- clean Mo(110) versus NH2-terminated AlN(0001) with one quarter of the top Al atoms carrying NH3 instead, initial uptake of bis(tert-butylimido)bis(dimethylamido)molybdenum with no inhibitor, precursor at 10 Pa: transition-state theory on optB88-vdW//r2SCAN+rVV10 (no better than guessing on published processes) (remark: r2SCAN+rVV10 missed its lab check on sticking probabilities; first steps on ideal surfaces, not a film's selectivity; this approach missed its lab check on selectivity; uptake on AlN may be too low; uptake on Mo(110) may be too high) base-10 logarithm of the uptake rate on Mo(110) relative to AlN at 150 °C 11.5, base-10 logarithm of the uptake rate on Mo(110) relative to AlN at 250 °C 11.2, base-10 logarithm of the uptake rate on Mo(110) relative to AlN at 350 °C 10.9